Calculated properties

Crystal	Case	Method	Remark	ΔE_removal at the most favorable site found, with any ligands drawn from the surface [eV]
initially bare Cu(110), after adsorbing 22.3 F per nm²	removal of one surface atom as CuF(g), 0.72 nm² cell	rev-vdW-DF2//r2SCAN+rVV10	not checked against measurements; a rebuilt layer, which a real surface needn't reach; an upper bound	2.64